Computed values

compound  symmetry  functional  shortest Pd–Al bond length [Å]  shortest Sr–Pd bond length [Å]  shortest Sr–Al bond length [Å]
Al2 Pd2 Sr3  Pbcm  r2SCAN  2.62  3.10  3.15